MgZn2S3 [P31m], P substituting for S (next to 4 Zn), 1 in 18 by LDA (remark: doubtful: the moment doesn't fit the electron count, so bands are partly filled on this k-mesh) -> net spin magnetic moment per cell 0.528 Bohr magnetons, maximum local spin moment 0.201 Bohr magnetons
monoclinic C3SiV6 [P2_1/m, no. 11], bismuth-for-silicon substitution, substitution level 1/4 by PBEsol -> N(E) within ~0.4 eV of EF 0.677 states/eV per atom
triclinic AgH2O5S [P-1, no. 2], neutral silver vacancy (site 2 of 2), 36 atoms/cell by SCAN+rVV10 -> computed HOMO-LUMO energy gap ΔEHL 0.331 eV
tetragonal CGe3Si2 (100) [I-4m2, no. 119], film thickness: 7.4 Å, termination: H by LDA -> VBM depth below vacuum 4.16 eV
tetragonal Hf2Rh3Y [P4/mmm, no. 123] by r²SCAN -> a-axis lattice constant 3.243 Å, c lattice constant 10.44 Å
monoclinic NiRh4Zn [C2/m, no. 12] by r²SCAN -> cell volume per atom 13.2 Å^3/atom
MnCo6P4 [P-6m2], Ni substituting for Co (11-fold site), 8.33% Ni by HSE06 -> N(E) within ~0.4 eV of EF 0.221 states/eV per atom, spin polarisation in the vicinity of the Fermi level 55.03 %, net spin magnetic moment per cell 15.06 Bohr magnetons, maximum local spin moment 4.215 Bohr magnetons
hexagonal AlAuNb [P-6m2, no. 187], gallium-for-aluminum substitution, substitution level 1/12 by PET-OMAD-S (machine-learned potential) -> substitutional energy 0.12 eV
InNbO4 [P2/c], (010) surface, 11.6 Å film by r²SCAN -> E_vac − E_CBM 3.58 eV
pyrochlore Eu2O7Sn2, sulfur-for-oxygen substitution (next to 4 Eu), substitution level 1/28 by PBEsol -> substitutional energy 4.65 eV
monoclinic Pb3Se4Sn [C2/m, no. 12] by HISS+SOC (remark: doubtful: the gap is so narrow that the bands may be crossed or inverted) -> computed minimum direct band gap 0.128 eV
hexagonal F6GeRb2 [P6_3mc, no. 186], neutral germanium vacancy, 36 atoms/cell by r2SCAN+D3(BJ)-ATM (remark: doubtful: the cell, or its vacuum, may be too small for this result) -> computed largest gap near EF 4.084 eV, computed HOMO-LUMO energy gap ΔEHL 1.893 eV
orthorhombic CaO2Zn (001) [Pnma, no. 62], thickness t = 5.3 Å by MACE-MPA-0 (machine-learned potential) -> surface formation energy 0.77 J m-2
monoclinic Ca3InPt8 [Cm, no. 8], sodium-for-calcium substitution (next to 4 Ca and 12 Pt), substitution level 1/9 by HSEsol -> N(E) within ~0.4 eV of EF 0.337 states/eV per atom
trigonal Ca4LaSr2 [P3m1, no. 156], neutral calcium vacancy (next to 6 Ca and 6 Sr), 28 atoms/cell by r²SCAN -> mean radial displacement of the defect's first coordination shell (positive outward) -0.026 Å, max. displacement of host atoms 0.073 Å
Y2LuScO6 [P21/c], (010) surface, 10.9 Å film by HSE03 -> computed band-gap energy 4.42 eV